{"compound": "Cd2PI", "space_group": "P3m1", "system": "-0.8% biaxial strain in the (0001) plane", "method": "rev-vdW-DF2", "cell volume per atom [Å³ per atom]": 31.5}
{"compound": "NbMo2TaS8", "space_group": "P-6m2", "system": "pressure: 4 GPa", "method": "DFT (LDA)", "cell volume per atom [Å³ per atom]": 16.6}
{"compound": "W2MoSi6", "space_group": "C222", "system": "under biaxial strain of +0.5% in the (100) plane", "method": "DFT-PBEsol", "cell volume per atom [Å³ per atom]": 13.4}
{"compound": "KScZr2O6", "space_group": "Amm2", "method": "MACE-MPA-0+D3(BJ) (machine-learned potential)", "cell volume per atom [Å³ per atom]": 14.5}